Computed values

With r2SCAN, we obtain for Ca2Cu (space group C2/m, #12) a mean Bader charge on calcium atoms of 0.99 e and a mean Bader charge on copper atoms of -1.99 e.
With r2SCAN, we obtain for MgHfAuZn (space group F-43m) a mean Bader charge on magnesium atoms of 1.59 e, a mean Bader charge on hafnium atoms of 1.52 e, a mean Bader charge on gold atoms of -2.22 e and a mean Bader charge on zinc atoms of -0.90 e.
With r2SCAN, we obtain for Y6AgSe5 (space group C2/m) a mean Bader charge on silver atoms of -2.16 e, a mean Bader charge on yttrium atoms of 1.71 e and a mean Bader charge on selenium atoms of -1.62 e.
With r2SCAN, we obtain for CuHf2Pt3 (space group P4mm, #99) a mean Bader charge on hafnium atoms of 1.88 e, a mean Bader charge on platinum atoms of -1.19 e and a mean Bader charge on copper atoms of -0.20 e.
With r2SCAN, we obtain for moskvinite KNa2O15Si6Y a mean Bader charge on potassium atoms of 0.90 e, a mean Bader charge on sodium atoms of 0.89 e, a mean Bader charge on yttrium atoms of 2.34 e, a mean Bader charge on silicon atoms of 3.33 e and a mean Bader charge on oxygen atoms of -1.67 e.
With r2SCAN+U, we obtain for Cl4Cs2F2Pu (space group C2/m, #12) a mean Bader charge on cesium atoms of 0.90 e, a mean Bader charge on plutonium atoms of 2.46 e, a mean Bader charge on chlorine atoms of -0.71 e and a mean Bader charge on fluorine atoms of -0.71 e.
With r2SCAN, we obtain for Co3Pt13 (space group Amm2, #38) a mean Bader charge on cobalt atoms of 0.69 e and a mean Bader charge on platinum atoms of -0.16 e.
With r2SCAN, we obtain for Pd9Pt2Au (space group P4/mmm) a mean Bader charge on palladium atoms of 0.07 e, a mean Bader charge on platinum atoms of -0.21 e and a mean Bader charge on gold atoms of -0.17 e.
Calculations on Na3Ce2ZrSe6 (space group C2/m) with r2SCAN+rVV10 yield a mean Bader charge on sodium atoms of 0.86 e, a mean Bader charge on cerium atoms of 1.76 e, a mean Bader charge on zirconium atoms of 1.86 e and a mean Bader charge on selenium atoms of -1.33 e.
With r2SCAN, we obtain for Au8Mg (space group I4/mmm, #139) a mean Bader charge on magnesium atoms of 1.66 e and a mean Bader charge on gold atoms of -0.21 e.
With r2SCAN, we obtain for Ba2In6Sn3 (space group P-62m, #189) a mean Bader charge on barium atoms of 1.25 e, a mean Bader charge on indium atoms of -0.06 e and a mean Bader charge on tin atoms of -0.72 e.
With r2SCAN+rVV10, we obtain for Na4GeSe4·14H2O (space group C2, #5) a mean Bader charge on sodium atoms of 0.89 e, a mean Bader charge on germanium atoms of 1.09 e, a mean Bader charge on oxygen atoms of -1.25 e, a mean Bader charge on hydrogen atoms of 0.59 e and a mean Bader charge on selenium atoms of -0.92 e.
Calculations on Br3Cu2Se (space group C2/m, #12) with r2SCAN+rVV10 yield a mean Bader charge on copper atoms of 0.63 e, a mean Bader charge on selenium atoms of -0.02 e and a mean Bader charge on bromine atoms of -0.41 e.
Calculations on Ba2BiO6Sr (space group R-3, #148) with r2SCAN yield a mean Bader charge on barium atoms of 1.60 e, a mean Bader charge on strontium atoms of 1.60 e, a mean Bader charge on bismuth atoms of 2.60 e and a mean Bader charge on oxygen atoms of -1.23 e.
With r2SCAN, we obtain for As4Ni3PdTiZr2 (space group Pm, #6) a mean Bader charge on zirconium atoms of 1.66 e, a mean Bader charge on titanium atoms of 1.42 e, a mean Bader charge on nickel atoms of -0.18 e, a mean Bader charge on palladium atoms of -0.56 e and a mean Bader charge on arsenic atoms of -0.91 e.
With r2SCAN+rVV10, we obtain for KHg(CN)2Cl·H2O (space group Pnma, #62) a mean Bader charge on chlorine atoms of -0.69 e.